First-principles data

GGA-PBEsol run on FeRhNi2 (space group P4/mmm), Cu_Fe, 12.5% Cu finished: DOS within ~0.4 eV of E_F = 1.107 states/eV per atom, spin polarization ratio near the Fermi energy = -10.73 %, M_tot per cell = 33.9 μB, largest atomic spin magnetic moment = 2.863 μB
MGGAC run on MgLaSn2 (space group I-42m), Au_Mg, 1 in 8 finished: DOS within ~0.4 eV of E_F = 0.282 states/eV per atom
r2SCAN+rVV10 run on Ni12AlSi3 (space group P4/mmm) finished: DOS within ~0.4 eV of E_F = 0.725 states/eV per atom
DFT-LDA run on LaPt4Ag (space group F-43m), Au_Ag, 1 in 4 finished: DOS within ~0.4 eV of E_F = 0.551 states/eV per atom
HSE06 hybrid DFT run on Ta2CrRu (space group Fm-3m), Au_Ru, 1 in 8 finished: DOS within ~0.4 eV of E_F = 0.289 states/eV per atom
AM05 run on Ti6Ni7Al16 (space group Fm-3m), Ni_Al[0] (12-fold site), 29-atom cell finished: DOS within ~0.4 eV of E_F = 0.493 states/eV per atom
GGA-PBEsol run on Ca5Pb3 (space group P63/mcm) finished: DOS within ~0.4 eV of E_F = 0.684 states/eV per atom
TASK run on Ba2DyNbO6 (space group Fm-3m) finished: DOS within ~0.4 eV of E_F = 0.420 states/eV per atom, spin polarization ratio near the Fermi energy = -99.98 %, largest atomic spin magnetic moment = 4.775 μB